Computed values

[r2SCAN] Ho-substituted m-phase Hf0.5Zr0.5O2 (P21/c) with a Ho cation fraction of 6.25% and a compensating O-vacancy fraction of 1.56%, cell and ions relaxed to zero stress, single Hf15Zr15Ho2O63 SQS cell (remark: not checked against measurements): mean optical permittivity = 4.62
[HSE06] t-phase ZrO2 (P42/nmc) with 18.8% La (cation-site basis) and 4.69% compensating O vacancies (O-site basis), cell and ions relaxed to zero stress, single Zr26La6O61 SQS cell (remark: not checked against measurements; the tetragonal cell is distorted, and is tetragonal only on average; nearer to cubic than to tetragonal): mean optical permittivity = 4.55
[LDA] monoclinic (P21/c) ZrO2 with La on 12.5% of the cation sites, Ti on 6.25% of the cation sites and compensating vacancies on 3.12% of the O sites, stress-free, one quasi-random Zr26La4Ti2O62 cell (remark: not checked against measurements): mean optical permittivity = 5.32
[PBEsol] tetragonal (P42/nmc) Hf0.5Zr0.5O2 with Tm on 18.8% of the cation sites and compensating vacancies on 4.69% of the O sites, stress-free, one quasi-random Hf13Zr13Tm6O61 cell (remark: not checked against measurements; nearer to cubic than to tetragonal): mean optical permittivity = 5.17